Calculated properties

r²SCAN predicts that the Ge_{La}-Al_{La} complex in A-type La2O3 (charge -3, at a 4-fold site of O, C1 symmetry, local vibrational mode: the 3rd highest of 4) has a fractional contribution to the mode's kinetic energy from the larger contributor of 2 oxygen atoms 1.80 Å from the defect's aluminum of 0.31, a mode kinetic energy fraction on the defect Al of 0.28, a fraction of the mode's kinetic energy on an O atom 1.80 Å from the defect's Al (smaller fraction of 2 such atoms) of 0.27, a fractional contribution to the kinetic energy of the mode from one oxygen atom located 1.79 Å from the defect aluminum of 0.05, a fractional contribution to the kinetic energy of the mode from one oxygen atom located 1.75 Å from the defect aluminum of 0.03 and an inclination to the c axis of the motion of the aluminum atom in the defect of 67 deg.
r²SCAN predicts that the Y_{Zr}-N_{O} complex in monoclinic ZrO2 (charge +4, at a 3-fold site of O, C1 symmetry, local vibrational mode: the 3rd highest of 3) (remark: the structure may be metastable in r2SCAN) has a fractional contribution to the kinetic energy of the mode from one oxygen atom located 1.25 Å from the defect nitrogen of 0.45, a fractional contribution to the kinetic energy of the mode from one oxygen atom located 1.27 Å from the defect nitrogen of 0.40 and a mode kinetic energy fraction on the defect N of 0.14.